DFT results

Within LAK on r2SCAN geometries, a Ga atom (neighbours O at 1.85, 1.85, 1.92, 1.93 and 2.14 Å; nearest metal Ga at 2.93 Å; 4.98 Å from the defect) at an O vacancy holding one H (charge 0; as H on metal; the missing O was bonded to 3 Ga; nearest metals Ga at 1.7 Å, Ga at 1.8 Å, Ga at 1.9 Å, Ga at 3.3 Å and Ga at 3.3 Å) in non-crystalline Ga2O3 (remark: a learned potential made the glass; this form is never the stable one in HSE06) is found to have a net s spin on the atom (in its PAW sphere) of 0.003 electrons, a net p spin on the atom (in its PAW sphere) of 0.002 electrons and a net d spin on the atom (in its PAW sphere) of 0.001 electrons.